LAK with a full core hole on r2SCAN geometries predicts that an O atom (neighbours Ga at 1.82 Å (which has 4 O), Ga at 1.84 Å (5 O), Zn at 2.05 Å (5 O)) in a-In–Ga–Zn–O with cation ratio In:Ga:Zn = 1:2:1 (non-defective cell, melt-quench realization 3, spectrum broadened by 1 eV, photon energies calibrated using the experimental ZnO peak) (remark: such values missed their lab check; a learned potential made the glass) has a X-ray absorption onset E_onset at the O K edge (0.25 Mb criterion) of 532.36 eV, an O K-edge absorption centroid position in the 528–548 eV window of 539.02 eV, a position of the 1st of 3 absorption peaks at the O K edge of 534.6 eV, an O K-edge NEXAFS peak energy (2nd peak out of 3) of 538.7 eV and an oxygen K-edge NEXAFS peak position (3rd peak out of 3) of 543.5 eV.

r2SCAN with a full core hole gives the mean spectrum of 8 random O atoms in a-In–Ga–Zn–O with cation ratio In:Ga:Zn = 4:2:3 (non-defective cell, melt-quench realization 1, spectrum broadened by 1 eV, photon energies calibrated using the experimental ZnO peak) (remark: such values missed their lab check; a learned potential made the glass) a X-ray absorption onset E_onset at the O K edge (0.25 Mb criterion) of 531.69 eV, an O K-edge absorption centroid position in the 528–548 eV window of 538.56 eV, a position of the 1st of 2 absorption peaks at the O K edge of 533.7 eV and an O K-edge NEXAFS peak energy (2nd peak out of 2) of 538.5 eV.

r2SCAN with half a core hole gives an O atom (neighbours Zn at 1.99 Å (which has 4 O), In at 2.13 Å (5 O), In at 2.29 Å (5 O), In at 2.37 Å (6 O)) in amorphous InGaZnO4 cooled from the melt at 270 K/ps (non-defective cell, melt-quench realization 3, spectrum broadened by 1 eV, photon energies calibrated using the experimental ZnO peak) (remark: such values missed their lab check; a learned potential made the glass) a X-ray absorption onset E_onset at the O K edge (0.25 Mb criterion) of 531.24 eV, an O K-edge absorption centroid position in the 528–548 eV window of 538.12 eV, a position of the 1st of 4 absorption peaks at the O K edge of 533.3 eV, an O K-edge NEXAFS peak energy (2nd peak out of 4) of 535.9 eV, an oxygen K-edge NEXAFS peak position (3rd peak out of 4) of 538.0 eV and a photon energy of the 4th of 4 absorption maxima at the oxygen K edge of 544.0 eV.

r2SCAN with a full core hole predicts that an O atom (neighbours In at 2.01 Å (which has 5 O), Zn at 2.08 Å (4 O), In at 2.12 Å (6 O), In at 2.38 Å (6 O)) in amorphous oxide of In and Zn in the atomic ratio 1:1 (non-defective cell, melt-quench realization 2, spectrum broadened by 1 eV, photon energies calibrated using the experimental ZnO peak) (remark: such values missed their lab check; a learned potential made the glass) has a X-ray absorption onset E_onset at the O K edge (0.25 Mb criterion) of 531.11 eV, an O K-edge absorption centroid position in the 528–548 eV window of 538.44 eV, a position of the 1st of 3 absorption peaks at the O K edge of 533.3 eV, an O K-edge NEXAFS peak energy (2nd peak out of 3) of 538.3 eV and an oxygen K-edge NEXAFS peak position (3rd peak out of 3) of 544.1 eV.

r2SCAN with half a core hole gives an O atom (neighbours Ga at 1.90 Å (which has 6 O), Zn at 1.96 Å (5 O), In at 2.02 Å (5 O); 3.18 Å from the defect) at an O vacancy (charge +2; the missing O was bonded to 3 In and 1 Zn; nearest metals In at 2.4 Å, In at 2.6 Å, Zn at 2.6 Å, In at 2.7 Å and In at 3.3 Å) in a-In–Ga–Zn–O with cation ratio In:Ga:Zn = 4:1:1 (smeared by 1 eV, energy axis anchored to the peak position measured for ZnO) (remark: such values missed their lab check; a learned potential made the glass) a X-ray absorption onset E_onset at the O K edge (0.25 Mb criterion) of 530.79 eV, an O K-edge absorption centroid position in the 528–548 eV window of 539.17 eV, a position of the 1st of 3 absorption peaks at the O K edge of 534.7 eV, an O K-edge NEXAFS peak energy (2nd peak out of 3) of 538.8 eV and an oxygen K-edge NEXAFS peak position (3rd peak out of 3) of 541.7 eV.

r2SCAN with a full core hole gives an O atom (neighbours Zn at 1.82 Å (which has 4 O), Zn at 1.89 Å (4 O), Zn at 1.91 Å (4 O); 2.63 Å from the defect) at an O vacancy (charge +2; the missing O was bonded to 1 Ga and 2 Zn; nearest metals Zn at 1.9 Å, Ga at 2.4 Å, Zn at 2.5 Å, Ga at 2.8 Å and Zn at 3.6 Å) in a-In–Ga–Zn–O with cation ratio In:Ga:Zn = 1:3:6 (smeared by 1 eV, energy axis anchored to the peak position measured for ZnO) (remark: such values missed their lab check; a learned potential made the glass) a X-ray absorption onset E_onset at the O K edge (0.25 Mb criterion) of 531.27 eV, an O K-edge absorption centroid position in the 528–548 eV window of 539.08 eV, a position of the 1st of 4 absorption peaks at the O K edge of 534.2 eV, an O K-edge NEXAFS peak energy (2nd peak out of 4) of 536.4 eV, an oxygen K-edge NEXAFS peak position (3rd peak out of 4) of 540.8 eV and a photon energy of the 4th of 4 absorption maxima at the oxygen K edge of 543.0 eV.

r2SCAN with half a core hole predicts that the mean spectrum of 32 random O atoms in a-In–Ga–Zn–O with cation ratio In:Ga:Zn = 3:1:1 (without defects, with a broadening of 1 eV, energy calibration based on the measured peak position of ZnO) (remark: such values missed their lab check; a learned potential made the glass) has a X-ray absorption onset E_onset at the O K edge (0.25 Mb criterion) of 531.58 eV, an O K-edge absorption centroid position in the 528–548 eV window of 538.60 eV, a position of the 1st of 2 absorption peaks at the O K edge of 533.9 eV and an O K-edge NEXAFS peak energy (2nd peak out of 2) of 538.0 eV.

r2SCAN with a full core hole predicts that an O atom (neighbours Zn at 1.88 Å (which has 4 O), In at 2.15 Å (5 O), In at 2.19 Å (5 O)) in a-In–Ga–Zn–O with cation ratio In:Ga:Zn = 2:1:1 (non-defective cell, melt-quench realization 4, spectrum broadened by 1 eV, photon energies calibrated using the experimental ZnO peak) (remark: such values missed their lab check; a learned potential made the glass) has a X-ray absorption onset E_onset at the O K edge (0.25 Mb criterion) of 531.38 eV, an O K-edge absorption centroid position in the 528–548 eV window of 538.14 eV, a position of the 1st of 3 absorption peaks at the O K edge of 533.3 eV, an O K-edge NEXAFS peak energy (2nd peak out of 3) of 541.0 eV and an oxygen K-edge NEXAFS peak position (3rd peak out of 3) of 543.4 eV.

r2SCAN with a full core hole predicts that an O atom (neighbours Ga at 1.84 Å (which has 4 O), Zn at 1.91 Å (4 O), Zn at 1.94 Å (4 O)) in amorphous In-Ga-Zn oxide (In:Ga:Zn = 1:1:4) (defect-free, quenched sample 4, 1 eV broadening, energy scale calibrated to ZnO's measured peak) (remark: such values missed their lab check; a learned potential made the glass) has a X-ray absorption onset E_onset at the O K edge (0.25 Mb criterion) of 532.06 eV, an O K-edge absorption centroid position in the 528–548 eV window of 538.60 eV, a position of the 1st of 2 absorption peaks at the O K edge of 535.0 eV and an O K-edge NEXAFS peak energy (2nd peak out of 2) of 537.0 eV.

r2SCAN with half a core hole gives an O atom (neighbours Ga at 1.85 Å (which has 4 O), Zn at 1.94 Å (4 O), In at 2.06 Å (5 O)) in amorphous In-Ga-Zn oxide (In:Ga:Zn = 3:1:2) (defect-free, quenched sample 3, 1 eV broadening, energy scale calibrated to ZnO's measured peak) (remark: such values missed their lab check; a learned potential made the glass) a X-ray absorption onset E_onset at the O K edge (0.25 Mb criterion) of 532.15 eV, an O K-edge absorption centroid position in the 528–548 eV window of 538.89 eV, a position of the 1st of 4 absorption peaks at the O K edge of 534.4 eV, an O K-edge NEXAFS peak energy (2nd peak out of 4) of 536.8 eV, an oxygen K-edge NEXAFS peak position (3rd peak out of 4) of 541.8 eV and a photon energy of the 4th of 4 absorption maxima at the oxygen K edge of 547.3 eV.

r2SCAN with a full core hole predicts that an O atom (neighbours Zn at 1.87 Å (which has 4 O), Zn at 1.87 Å (4 O), Zn at 1.93 Å (4 O)) in a-In–Ga–Zn–O with cation ratio In:Ga:Zn = 5:1:6 (non-defective cell, melt-quench realization 3, spectrum broadened by 1 eV, photon energies calibrated using the experimental ZnO peak) (remark: such values missed their lab check; a learned potential made the glass) has a X-ray absorption onset E_onset at the O K edge (0.25 Mb criterion) of 531.59 eV, an O K-edge absorption centroid position in the 528–548 eV window of 538.78 eV, a position of the 1st of 3 absorption peaks at the O K edge of 535.2 eV, an O K-edge NEXAFS peak energy (2nd peak out of 3) of 542.6 eV and an oxygen K-edge NEXAFS peak position (3rd peak out of 3) of 546.3 eV.

r2SCAN with a full core hole gives an O atom (neighbours Zn at 1.98 Å (which has 6 O), In at 2.07 Å (6 O), In at 2.11 Å (6 O)) in amorphous In-Ga-Zn oxide (In:Ga:Zn = 5:1:3) (defect-free, quenched sample 1, 1 eV broadening, energy scale calibrated to ZnO's measured peak) (remark: such values missed their lab check; a learned potential made the glass) a X-ray absorption onset E_onset at the O K edge (0.25 Mb criterion) of 531.17 eV, an O K-edge absorption centroid position in the 528–548 eV window of 538.19 eV, a position of the 1st of 4 absorption peaks at the O K edge of 532.9 eV, an O K-edge NEXAFS peak energy (2nd peak out of 4) of 536.1 eV, an oxygen K-edge NEXAFS peak position (3rd peak out of 4) of 537.9 eV and a photon energy of the 4th of 4 absorption maxima at the oxygen K edge of 541.6 eV.